{"formula": "amorphous MgSiO3", "case": "reaction Mg-O + H2 → Mg-H + H-O of one molecule with one Mg-O bond, at one 2.02 Å bond picked for a low product, with the attacked Mg bonded to 5 O, and the leaving O to 1 Si and 2 Mg at angles of 91° and 137° to the bond, in the product", "xc": "r2SCAN+rVV10", "remark": "a learned potential made the glass; other bonds change too", "partial charge of the attacked magnesium from Bader analysis [e]": 1.67, "Bader charge of the leaving oxygen [e]": -1.53, "QTAIM charge of the molecule's attacking H atom [e]": -0.75, "Bader effective charge of the H atom that undergoes transfer [e]": 0.67}